Simulation summary

According to PET-OMat-S (machine-learned potential), monoclinic In2Ga4N4SbAs (C2) (remark: doubtful: the cell and its end members may not have kept one structure) has an energy of mixing from InGa2N2As and InGa2N2Sb in the Imm2 structure of 6.737 meV/atom.